CaCuOSe (space group Pmmm) by PBE -> mean Fermi velocity ⟨vF⟩ 5.012 10⁵ m/s
CsCl-type CuZr, +3% (111) biaxial strain by PBE -> mean Fermi velocity ⟨vF⟩ 3.008 10⁵ m/s, spin polarization near the Fermi level -12.12 %, maximum site-projected spin moment 0.219 μB, total energy per atom referenced to zero strain 16.45 meV per atom, direction-averaged in-plane stress σip (positive for tension) 5.129 GPa
cuprite dicopper oxide, +2.4% (110) biaxial strain by PBEsol -> lowest Γ-point phonon frequency excluding acoustic modes (imaginary reported as negative) 57.23 cm-1
Sb2Te3, sheet, -1% biaxial strain in its plane by PBE+D4 -> electron affinity 3.96 eV
LiSbTa2N4 (space group I-4m2) by PET-MAD-S 1.6 (machine-learned potential) -> E_form -0.50 eV per atom
lead zirconate titanate 50/50 (Pb2ZrTiO6) (space group Pmm2), relaxed from Pm by PW91 (remark: doubtful: it includes the strain energy of another functional's geometry) -> ΔE relative to Pmm2 -0.19 meV per atom
W3Mo2C5 (space group Cm), +1.5% (100) biaxial strain by PBE -> DOS within ~0.2 eV of EF 0.178 states/eV per atom
rocksalt zirconium(III) nitride, +1% (001) biaxial strain by LDA (remark: without LO-TO splitting) -> highest Γ-point phonon frequency 527 cm-1
RuCu2Al (space group P4/mmm) by MACE-MPA-0 (machine-learned potential) -> elastic constant C11 133.9 GPa, elastic constant C12 158.5 GPa, elastic constant C13 159.8 GPa, elastic constant C33 254.9 GPa, elastic constant C44 85.04 GPa
Ga2Al4AsPSb4 (space group P3m1), -0.8% (0001) biaxial strain by PBE0@PBE -> theoretical minimum vertical band gap 1.362 eV
L12 Fe3Pt (space group Pm-3m), -1% (001) biaxial strain by PBE (remark: without LO-TO splitting) -> highest Γ-point phonon frequency 274 cm-1
TaSi5C5Sn (space group Cm) by PBE -> DOS within ~0.4 eV of EF 0.179 states/eV per atom
Mg6ZnSe7 (space group R-3m) by PBE -> E_form -1.11 eV per atom
Ti3Mn3Sn2 (space group P-6m2) by PBE -> a 5.763 Å, length of lattice vector c 4.459 Å, D_calc 7.068 g/cm³, mean NN distance 2.701 Å
cubic caesium silver antimony chloride, +1.5% (001) biaxial strain by PBE -> total energy per atom referenced to zero strain 1.818 meV per atom, direction-averaged in-plane stress σip (positive for tension) 0.584 GPa
CdHgZn2S4 (space group P3m1), -3% biaxial strain in the (0001) plane by GW (G0W0@PBE) -> theoretical minimum vertical band gap 1.120 eV